Computed values

We ran r2SCAN+rVV10 on Th5SbTe4 (space group P4/mmm) and found that its shear modulus μ is 56 GPa and its modulus of elasticity in tension is 139 GPa.

When barium zinc oxide (BaZn2O3) (space group Pna2_1) is calculated with r2SCAN, the shear modulus μ is 32 GPa and the modulus of elasticity in tension is 85 GPa.

We ran r2SCAN+U on LiBa4CuO4(CO3)2 (space group I-42m) and found that its shear modulus μ is 37 GPa and its modulus of elasticity in tension is 95 GPa.

When terbium cobalt silicide (TbCoSi) (space group Pnma) is calculated with r2SCAN, the shear modulus μ is 64 GPa and the modulus of elasticity in tension is 156 GPa.

We ran r2SCAN+rVV10 on intermetallic GdMg2Ir (space group Cmcm) and found that its shear modulus μ is 35 GPa and its modulus of elasticity in tension is 90 GPa.

When MnPtBe2 (space group Fm-3m) is calculated with r2SCAN, the shear modulus μ is 66 GPa and the modulus of elasticity in tension is 174 GPa.

We ran r2SCAN on SrAg2GeSe4 (space group I222) and found that its shear modulus μ is 15 GPa and its modulus of elasticity in tension is 40 GPa.

We ran r2SCAN on CsCeS2 (space group R-3m) and found that its shear modulus μ is 22 GPa and its modulus of elasticity in tension is 56 GPa.

When sodium platinum antimonide (Na2Pt3Sb) (space group R-3m) is calculated with r2SCAN, the shear modulus μ is 50 GPa and the modulus of elasticity in tension is 131 GPa.

We ran r2SCAN on Ba2NiScAsO3 (space group P4/nmm) and found that its shear modulus μ is 44 GPa and its modulus of elasticity in tension is 114 GPa.

We ran r2SCAN+rVV10 on Nb3SeS3 (space group P2_1/m) and found that its shear modulus μ is 53 GPa and its modulus of elasticity in tension is 135 GPa.

We ran r2SCAN on Sc2AsS (space group Pnma) and found that its shear modulus μ is 61 GPa and its modulus of elasticity in tension is 150 GPa.

When intermetallic CaPdIn4 (space group Cmcm) is calculated with r2SCAN+rVV10, the shear modulus μ is 29 GPa and the modulus of elasticity in tension is 75 GPa.

When Mg7PtMo16O32 (space group P1) is calculated with r2SCAN+U, the shear modulus μ is 43 GPa and the modulus of elasticity in tension is 119 GPa.

We ran r2SCAN on sodium thallium selenide (NaTl3Se4) (space group P4/mcc) and found that its shear modulus μ is 11 GPa and its modulus of elasticity in tension is 29 GPa.

When MgGa2SiAs4 (space group I-42m) is calculated with r2SCAN, the shear modulus μ is 39 GPa and the modulus of elasticity in tension is 99 GPa.

When intermetallic Zr3PdGa3 (space group Cmcm) is calculated with r2SCAN, the shear modulus μ is 60 GPa and the modulus of elasticity in tension is 156 GPa.

When zirconium rhodium germanide (ZrRh3Ge2) (space group P6_3/mmc) is calculated with r2SCAN, the shear modulus μ is 76 GPa and the modulus of elasticity in tension is 203 GPa.

We ran r2SCAN+rVV10 on ScBC (space group P6_3/mmc) and found that its shear modulus μ is 229 GPa and its modulus of elasticity in tension is 518 GPa.

When calcium ruthenium silicide (CaRuSi2) (space group P2_1/m) is calculated with r2SCAN, the shear modulus μ is 58 GPa and the modulus of elasticity in tension is 148 GPa.

We ran r2SCAN on RhPd23Sb12Te12 (space group R3) and found that its shear modulus μ is 27 GPa and its modulus of elasticity in tension is 76 GPa.

When Al2SiTe (space group C2/m) is calculated with r2SCAN, the shear modulus μ is 17 GPa and the modulus of elasticity in tension is 42 GPa.

When Ni2BiTe (space group P-6m2) is calculated with PBEsol, the shear modulus μ is 42 GPa and the modulus of elasticity in tension is 113 GPa.

When intermetallic Mn3Al4 (space group Immm) is calculated with r2SCAN, the shear modulus μ is 65 GPa and the modulus of elasticity in tension is 150 GPa.